Computed values

## La$_6$Sb$_2$AsTe$_3$ in C2/m, no. 12
r2SCAN+rVV10 results
Te 5s partial density of states at the Fermi level per eV per Te atom: 0.002
Te 5p partial density of states at the Fermi level per eV per Te atom: 0.067

## Fe$_2$Ni$_3$Al in Cmmm, no. 65
r²SCAN results
Fe 3d partial density of states at the Fermi level per eV per Fe atom: 0.64
Ni 3d partial density of states at the Fermi level per eV per Ni atom: 0.36
Al 3p partial density of states at the Fermi level per eV per Al atom: 0.21

## Nb$_2$RhAu$_2$ in Immm, no. 71
r²SCAN results
Nb 4d partial density of states at the Fermi level per eV per Nb atom: 1.01
Rh 4d partial density of states at the Fermi level per eV per Rh atom: 0.36
Au 5d partial density of states at the Fermi level per eV per Au atom: 0.13

## Pd$_4$Pt$_4$Ag in I4/mmm, no. 139
r²SCAN results
Pd 4d partial density of states at the Fermi level per eV per Pd atom: 1.28
Pt 5d partial density of states at the Fermi level per eV per Pt atom: 1.65
Ag 4d partial density of states at the Fermi level per eV per Ag atom: 0.21

## Y$_2$Ni$_3$B$_6$ in Cmmm, no. 65
r²SCAN results
Y 4d partial density of states at the Fermi level per eV per Y atom: 0.43
Ni 3d partial density of states at the Fermi level per eV per Ni atom: 0.48
B 2p partial density of states at the Fermi level per eV per B atom: 0.17

## CoAu$_2$Zn$_5$ in I4/mmm, no. 139
r²SCAN results
Co 3d partial density of states at the Fermi level per eV per Co atom: 0.45
Au 5d partial density of states at the Fermi level per eV per Au atom: 0.050
Zn 3d partial density of states at the Fermi level per eV per Zn atom: 0.006

## La$_2$Ni$_2$Sn$_3$ in Cmcm, no. 63
r²SCAN results
La 5d partial density of states at the Fermi level per eV per La atom: 0.54
La 4f partial density of states at the Fermi level per eV per La atom: 0.052
Ni 3d partial density of states at the Fermi level per eV per Ni atom: 0.56
Sn 5s partial density of states at the Fermi level per eV per Sn atom: 0.017
Sn 5p partial density of states at the Fermi level per eV per Sn atom: 0.26

## V$_4$Mn$_3$Ga in Pmmm, no. 47
r²SCAN results
V 3d partial density of states at the Fermi level per eV per V atom: 0.83
Mn 3d partial density of states at the Fermi level per eV per Mn atom: 0.30
Ga 4s partial density of states at the Fermi level per eV per Ga atom: 0.023
Ga 4p partial density of states at the Fermi level per eV per Ga atom: 0.19